Fe4AlSi3 in P4/mmm, tetragonal
functional: r2SCAN meta-GGA
lowest antisite pair formation energy: -0.01 eV

Be2SnSiAs4(110) in I-4, tetragonal
functional: r²SCAN+rVV10
EA (semi-local DFT): 4.30 eV
IE (semilocal DFT): 5.21 eV

K2CoCr4O14·2H2O in P-1, triclinic
functional: r²SCAN+rVV10
enthalpy of formation: -1.7 eV/atom

Ti2FeRu4RhB2 in P4/mbm, tetragonal
functional: r2SCAN meta-GGA
max. atomic moment: 3.10 μ_B
spontaneous magnetization: 0.00 T
unsigned degree of spin polarisation at E_F: 0.00 %
magnetic energy difference ΔE = E_other − E_FM (lowest-energy other order): -46 meV per magnetic atom
measured: saturation moment per atom 0.06 μB